First-principles data

1. amorphous InGaZnO4 with a low mass density of 5.53 g cm⁻³, O atom (neighbours Zn at 1.84 Å (which has 4 O), Zn at 1.87 Å (4 O), In at 2.11 Å (5 O)), melt-quench model no. 3, without defects, 1 eV smearing, energy calibration from the experimental ZnO peak position: LAK with a full core hole on r2SCAN geometries (remark: not checked against measurements; a learned potential made the glass) peak cross-section of the O K-edge absorption (1st of 5 peaks) 0.78 Mb, peak cross-section of the O K-edge absorption (2nd of 5 peaks) 0.90 Mb, peak cross-section of the O K-edge absorption (3rd of 5 peaks) 0.62 Mb, peak cross-section of the O K-edge absorption (4th of 5 peaks) 0.42 Mb, peak cross-section of the O K-edge absorption (5th of 5 peaks) 0.48 Mb
2. amorphous phase of In-Ga-Zn-O with 1:1:2 cation stoichiometry, O atom (neighbours Zn at 1.91 Å (which has 4 O), Zn at 1.92 Å (5 O), In at 2.14 Å (6 O)), melt-quench model no. 4, without defects, 1 eV smearing, energy calibration from the experimental ZnO peak position: LAK with a full core hole on r2SCAN geometries (remark: not checked against measurements; a learned potential made the glass) peak cross-section of the O K-edge absorption (1st of 2 peaks) 1.05 Mb, peak cross-section of the O K-edge absorption (2nd of 2 peaks) 0.62 Mb
3. amorphous phase of In-Ga-Zn-O with 1:1:4 cation stoichiometry, O atom (neighbours Ga at 1.84 Å (which has 4 O), Zn at 1.99 Å (4 O), Zn at 2.02 Å (4 O)), melt-quench model no. 1, without defects, 1 eV smearing, energy calibration from the experimental ZnO peak position: LAK with a full core hole on r2SCAN geometries (remark: not checked against measurements; a learned potential made the glass) peak cross-section of the O K-edge absorption (1st of 4 peaks) 0.98 Mb, peak cross-section of the O K-edge absorption (2nd of 4 peaks) 0.72 Mb, peak cross-section of the O K-edge absorption (3rd of 4 peaks) 0.68 Mb, peak cross-section of the O K-edge absorption (4th of 4 peaks) 0.48 Mb
4. amorphous phase of In-Ga-Zn-O with 4:2:3 cation stoichiometry, O atom (neighbours Ga at 1.84 Å (which has 4 O), Ga at 1.84 Å (4 O), Zn at 1.99 Å (4 O)), melt-quench model no. 3, without defects, 1 eV smearing, energy calibration from the experimental ZnO peak position: r2SCAN with a full core hole (remark: not checked against measurements; a learned potential made the glass) peak cross-section of the O K-edge absorption (1st of 2 peaks) 1.29 Mb, peak cross-section of the O K-edge absorption (2nd of 2 peaks) 0.39 Mb
5. amorphous indium zinc oxide with an atomic In:Zn ratio of 1:3, O atom (neighbours Zn at 1.91 Å (which has 4 O), Zn at 1.93 Å (4 O), Zn at 2.00 Å (4 O), In at 2.11 Å (6 O)), melt-quench model no. 3, without defects, 1 eV smearing, energy calibration from the experimental ZnO peak position: LAK with a full core hole on r2SCAN geometries (remark: not checked against measurements; a learned potential made the glass) peak cross-section of the O K-edge absorption (1st of 2 peaks) 0.81 Mb, peak cross-section of the O K-edge absorption (2nd of 2 peaks) 1.27 Mb
6. amorphous phase of In-Ga-Zn-O with 1:2:1 cation stoichiometry, O atom (neighbours Ga at 1.86 Å (which has 4 O), Zn at 1.99 Å (4 O), In at 2.24 Å (5 O)), melt-quench model no. 3, without defects, 1 eV smearing, energy calibration from the experimental ZnO peak position: r2SCAN with a full core hole (remark: not checked against measurements; a learned potential made the glass) peak cross-section of the O K-edge absorption (1st of 3 peaks) 1.24 Mb, peak cross-section of the O K-edge absorption (2nd of 3 peaks) 0.82 Mb, peak cross-section of the O K-edge absorption (3rd of 3 peaks) 0.31 Mb
7. amorphous In-Ga-Zn oxide (In:Ga:Zn = 3:1:2), O atom (of a hydroxyl; neighbours Zn at 1.94 Å (which has 4 O), Zn at 2.11 Å (4 O), In at 2.30 Å (6 O); H at 0.975 Å; 0.98 Å from the defect) at interstitial H (charge +1; as a hydroxyl; nearest metals Zn at 2.3 Å, Zn at 2.5 Å, Zn at 2.5 Å, In at 2.6 Å and In at 2.7 Å), 1 eV broadening, energy scale calibrated to ZnO's measured peak: LAK with a full core hole on r2SCAN geometries (remark: not checked against measurements; a learned potential made the glass) peak cross-section of the O K-edge absorption (1st of 2 peaks) 1.46 Mb, peak cross-section of the O K-edge absorption (2nd of 2 peaks) 0.96 Mb
8. amorphous phase of In-Ga-Zn-O with 1:3:2 cation stoichiometry, O atom (neighbours Ga at 1.81 Å (which has 4 O), Zn at 2.01 Å (4 O), In at 2.17 Å (6 O)), melt-quench model no. 1, without defects, 1 eV smearing, energy calibration from the experimental ZnO peak position: r2SCAN with a full core hole (remark: not checked against measurements; a learned potential made the glass) peak cross-section of the O K-edge absorption (1st of 4 peaks) 1.03 Mb, peak cross-section of the O K-edge absorption (2nd of 4 peaks) 0.56 Mb, peak cross-section of the O K-edge absorption (3rd of 4 peaks) 0.83 Mb, peak cross-section of the O K-edge absorption (4th of 4 peaks) 0.52 Mb
9. amorphous phase of In-Ga-Zn-O with 4:1:1 cation stoichiometry, O atom (neighbours Ga at 1.85 Å (which has 4 O), In at 2.15 Å (6 O), In at 2.20 Å (5 O), In at 2.54 Å (6 O)), melt-quench model no. 1, without defects, 1 eV smearing, energy calibration from the experimental ZnO peak position: r2SCAN with a full core hole (remark: not checked against measurements; a learned potential made the glass) peak cross-section of the O K-edge absorption (1st of 2 peaks) 0.88 Mb, peak cross-section of the O K-edge absorption (2nd of 2 peaks) 1.00 Mb
10. amorphous phase of In-Ga-Zn-O with 5:1:6 cation stoichiometry, O atom (neighbours Zn at 1.94 Å (which has 4 O), In at 2.16 Å (6 O), In at 2.20 Å (5 O)), melt-quench model no. 1, without defects, 1 eV smearing, energy calibration from the experimental ZnO peak position: LAK with a full core hole on r2SCAN geometries (remark: not checked against measurements; a learned potential made the glass) peak cross-section of the O K-edge absorption (1st of 5 peaks) 0.98 Mb, peak cross-section of the O K-edge absorption (2nd of 5 peaks) 0.59 Mb, peak cross-section of the O K-edge absorption (3rd of 5 peaks) 0.60 Mb, peak cross-section of the O K-edge absorption (4th of 5 peaks) 0.45 Mb, peak cross-section of the O K-edge absorption (5th of 5 peaks) 0.37 Mb
11. amorphous In-Ga-Zn oxide (In:Ga:Zn = 2:1:2), O atom (neighbours Ga at 1.92 Å (which has 5 O), Zn at 2.00 Å (4 O), In at 2.04 Å (5 O)), defect-free, quenched sample 2, 1 eV broadening, energy scale calibrated to ZnO's measured peak: r2SCAN with half a core hole (remark: not checked against measurements; a learned potential made the glass) peak cross-section of the O K-edge absorption (1st of 4 peaks) 1.34 Mb, peak cross-section of the O K-edge absorption (2nd of 4 peaks) 0.59 Mb, peak cross-section of the O K-edge absorption (3rd of 4 peaks) 0.57 Mb, peak cross-section of the O K-edge absorption (4th of 4 peaks) 0.60 Mb
12. amorphous phase of In-Ga-Zn-O with 2:1:1 cation stoichiometry, O atom (neighbours Ga at 1.88 Å (which has 4 O), Zn at 1.94 Å (4 O), Zn at 2.03 Å (4 O), Ga at 2.23 Å (5 O)), melt-quench model no. 1, without defects, 1 eV smearing, energy calibration from the experimental ZnO peak position: r2SCAN with a full core hole (remark: not checked against measurements; a learned potential made the glass) peak cross-section of the O K-edge absorption (1st of 2 peaks) 1.31 Mb, peak cross-section of the O K-edge absorption (2nd of 2 peaks) 1.13 Mb
13. amorphous phase of In-Ga-Zn-O with 3:1:1 cation stoichiometry, O atom (neighbours Zn at 1.97 Å (which has 4 O), In at 2.14 Å (6 O), In at 2.31 Å (6 O), In at 2.51 Å (6 O)), melt-quench model no. 1, without defects, 1 eV smearing, energy calibration from the experimental ZnO peak position: r2SCAN with half a core hole (remark: not checked against measurements; a learned potential made the glass) peak cross-section of the O K-edge absorption (1st of 3 peaks) 1.09 Mb, peak cross-section of the O K-edge absorption (2nd of 3 peaks) 0.89 Mb, peak cross-section of the O K-edge absorption (3rd of 3 peaks) 0.49 Mb
14. amorphous phase of In-Ga-Zn-O with 1:3:6 cation stoichiometry, O atom (neighbours Ga at 1.86 Å (which has 4 O), Zn at 1.95 Å (4 O), Zn at 2.00 Å (3 O), Zn at 2.24 Å (4 O); 2.69 Å from the defect) at an O vacancy (charge 0; the missing O was bonded to 4 Zn; nearest metals Zn at 1.6 Å, Zn at 1.7 Å, Zn at 1.8 Å, Zn at 1.9 Å and Zn at 2.7 Å), 1 eV line broadening, absolute energy scale set by the measured peak of ZnO: r2SCAN with a full core hole (remark: not checked against measurements; a learned potential made the glass) peak cross-section of the O K-edge absorption (1st of 3 peaks) 1.31 Mb, peak cross-section of the O K-edge absorption (2nd of 3 peaks) 0.79 Mb, peak cross-section of the O K-edge absorption (3rd of 3 peaks) 0.48 Mb
15. In2O3 in the amorphous phase, O atom (of a hydroxyl; neighbours In at 2.18 Å (which has 5 O), In at 2.20 Å (6 O), In at 2.25 Å (5 O); H at 0.972 Å; 0.97 Å from the defect) at interstitial H (charge +1; as a hydroxyl; nearest metals In at 2.6 Å, In at 2.6 Å, In at 2.7 Å, In at 3.1 Å and In at 3.3 Å), 1 eV line broadening, absolute energy scale set by the measured peak of ZnO: r2SCAN with half a core hole (remark: not checked against measurements; a learned potential made the glass) peak cross-section of the O K-edge absorption (1st of 2 peaks) 1.24 Mb, peak cross-section of the O K-edge absorption (2nd of 2 peaks) 0.41 Mb